First-principles data

Task: estimate the DFT (r2SCAN) result for La2Al3Si (Pmm2, No. 25) (remark: doubtful).
Answer: density of states within about 0.2 eV of the Fermi level 0.347 states/eV per atom

Task: estimate the PBEsol+SOC result for Ti3Zn2Al (P4/mmm).
Answer: density of states within about 0.2 eV of the Fermi level 1.009 states/eV per atom

Task: estimate the DFT-PBEsol result for NiAg2Si (I-4m2).
Answer: density of states within about 0.2 eV of the Fermi level 0.517 states/eV per atom and mean Fermi velocity 6.106 10⁵ m/s

Task: estimate the DFT (r2SCAN) result for TiPt2Se4Te2 (P-3m1, No. 164).
Answer: density of states within about 0.2 eV of the Fermi level 0.292 states/eV per atom, spin polarisation near the Fermi level 62.59 % and largest spin moment on one atom 0.255 μB

Q: What does DFT (r2SCAN) give for Ti3C2N (I4/mmm)?
A: The density of states within about 0.2 eV of the Fermi level is 0.250 states/eV per atom, the Drude plasma energy (mean over directions) is 5.323 eV, the Drude plasma energy (in the basal plane) is 5.298 eV, the Drude plasma energy (along c) is 5.373 eV, the resistivity times mean free path, ρλ (mean over directions) is 11.89 10⁻¹⁶ Ω m² and the resistivity times mean free path, ρλ (in the basal plane) is 11.96 10⁻¹⁶ Ω m².

Task: estimate the vdW-DF3-opt2 result for ZrPd5 (Cmmm, No. 65).
Answer: density of states within about 0.2 eV of the Fermi level 0.426 states/eV per atom

Task: estimate the r2SCAN+SOC result for YCd5 (F-43m, No. 216).
Answer: density of states within about 0.2 eV of the Fermi level 0.447 states/eV per atom

Task: estimate the DFT (r2SCAN) result for Hf2ZnN (R-3m, No. 166) ((0001) in-plane biaxial strain of +2.4%, no out-of-plane cell relaxation).
Answer: density of states within about 0.2 eV of the Fermi level 0.342 states/eV per atom, energy relative to the unstrained cell 19.62 meV/atom and mean in-plane stress, positive in tension 8.131 GPa

Task: estimate the hybrid DFT (HSE06) result for VNb2Mo5 (I4/mmm).
Answer: density of states within about 0.2 eV of the Fermi level 0.393 states/eV per atom

Task: estimate the DFT-PBEsol result for CoSi (C2/m, No. 12).
Answer: density of states within about 0.2 eV of the Fermi level 0.398 states/eV per atom, mean Fermi velocity 2.287 10⁵ m/s, shear modulus (Hill average) 112.1 GPa, Young's modulus (Hill average) 289.6 GPa, energy relative to the P213 structure 94.51 meV/atom and Poisson's ratio (Hill average) 0.292

Task: estimate the LDA+SOC result for Ta2WTi (Fm-3m, No. 225) (fixed Ta2WRu cell).
Answer: density of states within about 0.2 eV of the Fermi level 1.324 states/eV per atom

Task: estimate the hybrid DFT (HSE06) result for LaPd4Ag2 (I4/mmm, No. 139).
Answer: density of states within about 0.2 eV of the Fermi level 0.333 states/eV per atom

Task: estimate the DFT-PBEsol result for Hf2TiMnAl3 (P6mm, No. 183).
Answer: density of states within about 0.2 eV of the Fermi level 0.753 states/eV per atom, spin polarisation near the Fermi level 31.29 % and largest spin moment on one atom 1.583 μB

Task: estimate the GAM result for LaRh3Al2 (P6/mmm).
Answer: density of states within about 0.2 eV of the Fermi level 0.611 states/eV per atom

Task: estimate the rSCAN result for TiBiSe2 (P-6m2, No. 187) (remark: doubtful).
Answer: density of states within about 0.2 eV of the Fermi level 0.321 states/eV per atom

Q: What does DFT (LDA) give for BaRuAs (P4/nmm)?
A: The density of states within about 0.2 eV of the Fermi level is 0.828 states/eV per atom.

Q: What does vdW-DF3-opt2 give for Mg4RhNi (I422, No. 97) (remark: doubtful)?
A: The density of states within about 0.2 eV of the Fermi level is 0.454 states/eV per atom.

Q: What does DFT-PBEsol give for FePdCu2 (P4mm) (+2% uniaxial strain along [100], other dimensions held)?
A: The density of states within about 0.2 eV of the Fermi level is 0.615 states/eV per atom, the mean Fermi velocity is 4.216 10⁵ m/s, the spin polarisation near the Fermi level is -43.63 %, the largest spin moment on one atom is 2.790 μB, the energy relative to the unstrained cell is 4.180 meV/atom and the uniaxial stress, positive in tension is 5.074 GPa.

Experiment gives unstrained CoSi2 (Fm-3m) a plasma energy of 5.8 eV (optical).
Q: What does DFT (LDA) give for CaF2-type CoSi2 (+2% equibiaxial strain in (111))?
A: The density of states within about 0.2 eV of the Fermi level is 0.350 states/eV per atom, the mean Fermi velocity is 7.305 10⁵ m/s, the Drude plasma energy (mean over directions) is 6.408 eV, the Drude plasma energy (in the basal plane) is 6.357 eV, the Drude plasma energy (along c) is 6.508 eV and the resistivity times mean free path, ρλ (mean over directions) is 9.332 10⁻¹⁶ Ω m².

Q: What does DFT-PBEsol give for ordered ZnSe0.5Te0.5 (P4/mmm, No. 123)?
A: The density of states within about 0.2 eV of the Fermi level is 0.402 states/eV per atom, the mean Fermi velocity is 5.549 10⁵ m/s, the shear modulus (Hill average) is 34.49 GPa, the Young's modulus (Hill average) is 89.26 GPa, the elastic constant C11 is 121.1 GPa and the elastic constant C12 is 56.84 GPa.

Task: estimate the r2SCAN-L result for TiZrTaSe6 (P3m1) (+1.5% biaxial strain in the (0001) plane).
Answer: density of states within about 0.2 eV of the Fermi level 0.407 states/eV per atom

Q: What does DFT (r2SCAN) give for Sc3Pd2Au (P4/mmm, No. 123) (fixed Sc3Pd2Cu cell)?
A: The density of states within about 0.2 eV of the Fermi level is 0.646 states/eV per atom.

Q: What does DFT (r2SCAN) give for Y3TiO (Pm-3m, No. 221) (fixed Y3ZrO cell)?
A: The density of states within about 0.2 eV of the Fermi level is 1.457 states/eV per atom, the Drude plasma energy (mean over directions) is 2.642 eV and the resistivity times mean free path, ρλ (mean over directions) is 17.11 10⁻¹⁶ Ω m².

Task: estimate the optB86b-vdW result for Zr2As (P4/nmm, No. 129).
Answer: density of states within about 0.2 eV of the Fermi level 0.607 states/eV per atom